Compound  Space group  Case  Functional  Remark  Result  experiment
rubidium iodide RbI5  Cc  non-spin-polarized  r2SCAN+rVV10  -  cell volume per atom 46.3 Å³ per atom  -
zirconium aluminum carbide Zr4Al3C6  R3m  -  PBE  -  net spin moment 0.00 μB per atom  -
Zn-doped GaSe (10^17.45 cm⁻³) grown at 750 °C with an anion share of 1  -  -  Ours   (r2SCAN)  -  log10 of the hole concentration in cm⁻³ 16.91; log10 dopant solubility [cm^-3] 17.93; solute supersaturation Δμ -0.175 eV  -
barium nickel phosphide BaNiP  Pnma  (001) face, non-spin-polarized  r2SCAN  -  work function Φ 1.82 eV  -
GaN: GaN with 1 C, 1 O and 1 H added, and 2 Ga and 1 N removed, structure 7c5580  -  -  r2SCAN  -  relative energy (starting structure = 0) -0.51 eV  -
lanthanum silicide La3Si  I4/mmm  (101) face  PBE  -  work function Φ 2.66 eV  -
potassium lithium oxide K2Li4O3  I4/mmm  ion: Li, by: vacancy, directions: 1  r2SCAN+rVV10 (on a learned potential's structures, which DFT didn't relax again where its forces were small, with any size correction from that potential's own relaxations)  -  Li migration energy Em (vacancy mechanism) 0.30 eV  -
Tl8Si3Te4Se6  C2  -  r2SCAN+rVV10  -  crystallographic density Dx 6.78 g/cm3; energy above the convex hull of competing phases 38 meV atom⁻¹; cohesive energy per atom 3.24 eV per atom  -
BaYCu4  Pmma  (010) surface  r2SCAN  -  γ_surf 0.79 J/m2  -
cubic V3Si  -  -  r2SCAN  -  E_form -0.51 eV per atom  formation enthalpy -36 kcal/mol (298 K)
BaSrMgGe2  Amm2  -  r2SCAN  -  cell volume per atom 29.0 Å³ per atom  -
PrThAl4  P6/mmm  interstitial H  r2SCAN  4f moments left out  binding energy Eb of one inserted H atom 0.47 eV; relaxation volume of one H interstitial -2.4 Å³; change in total magnetic moment of the cell on adding one H atom 0.00 μB  -